Simulation summary

[DFT-r2SCAN] ZrRhBi (space group F-43m): V/N = 22 Å^3/atom
[HSE06, of the electrons alone, at long wavelengths] Lu₂TeO₆ (space group P4₂/mnm, tetragonal): optical birefringence = 0.082, refractive index = 1.895
[DFT-r2SCAN] TbTa₂SbO₈ (space group C2, monoclinic): incompressibility = 145 GPa
[r²SCAN+rVV10] RbYI3 (space group P63/mmc): V/N = 42 Å^3/atom
[r²SCAN+rVV10] Cs₂SnGeCl₆ (space group R3m, rhombohedral): lowest optical phonon frequency = -26 1/cm, highest zone-centre phonon wavenumber with the longitudinal-optical (LO) correction = 287 1/cm
[a learned potential, harmonic, on a structure that the potential relaxed and DFT didn't] MgCd (space group Pm3̄m, cubic): frequency of the softest zone-centre optic mode with a machine-learning interatomic potential (negative when imaginary) = 180 1/cm, highest zone-centre mode wavenumber from an ML force field neglecting LO/TO splitting = 180 1/cm, minimum phonon frequency over cell-doubling q-points with a machine-learned interatomic potential (negative values denote imaginary frequencies) = -24 1/cm, most negative phonon frequency (MLIP, 0 if no imaginary modes) = -24 1/cm, phonon ω_max (MLIP) = 216 1/cm
[linear response in PBEsol] NaCa₃N (space group P6₃/mmc, hexagonal): electron-phonon coupling strength = 0.16
[r²SCAN+rVV10] In2TiOF4 (space group Pnma): calculated EP at the smallest direct gap = 0.06 eV